## Al1 C1 Ta2 (R-3m, rhombohedral)
DFT (r2SCAN) results
formation enthalpy: -0.52 eV per atom

## Cu2 La4 Te3 (C2/m, monoclinic), (112) surface plane
DFT (PBEsol) results
surface energy: 0.67 J m⁻²

## B12 Hf3 Hg3 N1 Sc5 (P3m1, trigonal)
DFT (r2SCAN) results
ρ_calc: 8.64 g cm⁻³
E_hull (compound itself excluded from the hull): 39 meV atom⁻¹
atomization energy per atom: 5.93 eV per atom
electronic DOS g(E_F): 0.23 per eV per atom

## h-MgO (P63/mmc), interstitial Ag
the study of a defect (r2SCAN, against HSE06's band edges, with one trapped carrier's self-interaction removed) results
formation energy of the defect with the Fermi level at mid-gap, under growth conditions that favour it: 5.15 eV
Ag_i formation energy (E_F at midgap, elemental Ag reference): 5.15 eV

## B20 RuGe (P213, cubic)
r2SCANh results
average volume per atom: 14.1 Å^3/atom

## P3 Si1 W1 (P-3m1, trigonal)
DFT (r2SCAN) results
formation enthalpy: -0.33 eV per atom

## Hf1 N3 Ti2 (C2/m, monoclinic)
DFT (r2SCAN) results
bulk modulus K: 279 GPa

## B3 Be1 Bi1 O7 (Pc, monoclinic)
hybrid DFT (HSE06) results
calculated electronic band gap: 4.73 eV

## I1 K3 Ni2 O9 (P63/mmc, hexagonal)
r2SCAN+U results
net spin moment: 0.00 μB/atom

## B3 Ir3 Ru2 (P63/mmc, hexagonal), (10-10) surface plane
DFT (r2SCAN) results
surface energy: 2.46 J m⁻²

## Fe1 Se16 V1 W6 (Amm2, orthorhombic), (100) surface plane
DFT (r2SCAN) results
surface energy: 0.04 J m⁻²

## Co12 Sc8 Si3 Zn1 (P-3m1, trigonal)
DFT (r2SCAN) results
average volume per atom: 14.0 Å^3/atom

## Co1 Fe5 Hf1 Sc1 Zr1 (P-3m1, trigonal)
DFT (r2SCAN) results
bulk modulus K: 138 GPa

## Ba3 S7 Sn1 Ti1 (P63, hexagonal), (11-20) surface plane
r2SCAN+rVV10 results
IP: 3.80 eV

## Al3 Si6 Y5 Zr1 (Cmmm, orthorhombic)
DFT (r2SCAN) results
net spin moment: 0.00 μB/atom

## Bi2 Ni1 Tl1 (Pnma, orthorhombic)
DFT (r2SCAN) results
average volume per atom: 27.5 Å^3/atom

## Co15 Lu1 S32 Zn8 (R3m, rhombohedral)
DFT (r2SCAN) results
shear modulus: 54 GPa
Young's modulus E: 139 GPa

## ScAlO3 perovskite (Pnma), (112) surface, against: SiC
band alignment (HSE06, as a correction to r2SCAN) results
ΔE_c vs cubic SiC (HSE06): 2.56 eV
HSE06 hole injection barrier from cubic SiC: 1.79 eV
HSE06 limiting barrier height for carriers from cubic SiC at the most stable facet: 1.79 eV

## RhCu12Ga3 (Pmm2)
DFT (r2SCAN) results
bulk modulus K: 161 GPa

## O14 Sc1 Ta5 (C2, monoclinic)
DFT (r2SCAN) results
formation enthalpy: -3.17 eV per atom

## Ag1 Lu2 Na1 O4 (P-3m1, trigonal)
hybrid DFT (HSE06) results
calculated minimum direct band gap: 4.56 eV

## HgCdTeS (R3m)
r2SCAN+rVV10 results
average volume per atom: 29.7 Å^3/atom

## Fe1 Li2 O4 (Fd-3m, cubic)
r2SCAN+rVV10 results
average volume per atom: 9.4 Å^3/atom

## Al6 Ge1 O48 Si16 Tc1 (P1, triclinic)
r2SCAN+rVV10 results
calculated electronic band gap: 2.05 eV

## Cu3Sn2Ta2O12 (Pn-3), (100) surface
r2SCAN+U results
remark: may be polar
surface energy: 1.53 J m⁻²

## CaSc2O4 (Fd-3m)
DFT (r2SCAN) results
ρ_calc: 3.46 g cm⁻³
E_hull (compound itself excluded from the hull): 25 meV atom⁻¹
atomization energy per atom: 6.74 eV per atom
expt.: CaSc2O4 (Pnma): density 3.89 g/cm³

## LiTa5Os4 (C2/m), (101) surface
DFT (r2SCAN) results
work function Φ: 4.60 eV

## Bi2 In4 Sn1 Te1 (Cm, monoclinic)
r2SCAN+rVV10 results
average volume per atom: 29.0 Å^3/atom

## B3 Co1 Ta1 W2 (Cmcm, orthorhombic), (170) surface plane
DFT (r2SCAN) results
surface energy: 3.70 J m⁻²

## Gd4NiGe3O13 (P63)
DFT (r2SCAN) results
average volume per atom: 12.6 Å^3/atom

## Ag8 Be4 Mo1 Sn2 Ta1 Te16 (P1, triclinic)
r2SCAN+rVV10 results
remark: the magnetic order is undecided
maximum local magnetic moment: 1.47 Bohr magnetons
spontaneous magnetization: 0.04 T
min(E_non-FM) − E_FM: -1 meV per magnetic atom

## Au1 Ba1 C4 (Pmma, orthorhombic), non-spin-polarized
r2SCAN+rVV10 results
ρ_calc: 6.55 g cm⁻³
atomization energy per atom: 6.43 eV per atom
electronic DOS g(E_F): 0.254 per eV per atom